First-principles data

We ran r2SCAN on Ti3Rh5 (P21/m) and found that its total magnetic moment per atom is 0.00 μB per atom.
When Na₁₆In₂S₇ (I4/mmm, No. 139) is calculated with r²SCAN+rVV10, the total magnetic moment per atom is 0.00 μB per atom.
When Sc₂GaC MAX phase is calculated with r²SCAN+rVV10, the total magnetic moment per atom is 0.00 μB per atom.
We ran r2SCAN on LiRu₂Ir (P3m1, No. 156) and found that its total magnetic moment per atom is 0.00 μB per atom.
When HfTa3C4 (Pm-3m) is calculated with r2SCAN, the total magnetic moment per atom is 0.00 μB per atom.
When CsK₂BiF₆ (Pmmm, No. 47) is calculated with HSE06, the total magnetic moment per atom is 0.00 μB per atom.
When ThSnSe (P4/nmm, No. 129) is calculated with PBEsol, the total magnetic moment per atom is 0.00 μB per atom.
When TlSnBrF₂ (Amm2, No. 38) is calculated with rev-vdW-DF2, the total magnetic moment per atom is 0.00 μB per atom.
When CaAu₂ (P6/mmm, No. 191) is calculated with PBEsol, the total magnetic moment per atom is 0.00 μB per atom.
We ran r²SCAN+D4 on WMoO6 (Pm) and found that its total magnetic moment per atom is 0.00 μB per atom.
When AuScHCl (Cmc2₁, No. 36) is calculated with r²SCAN+rVV10, the total magnetic moment per atom is 0.00 μB per atom.
When rock-salt CuBr is calculated with PBEsol, the total magnetic moment per atom is 0.00 μB per atom.